DFT results

monoclinic Cs<sub>4</sub>V<sub>2</sub>S<sub>7</sub> (C2/m) | r2SCAN+rVV10 shifted to the HSE06 gap | refractive index at long wavelengths: 2.28 | electronic permittivity: 5.21 | refractive index at 589 nm: 3.02 | birefringence at long wavelengths: 0.058 | birefringence at 589 nm: 0.874 | onset of direct absorption at 1 per μm: 2.08 eV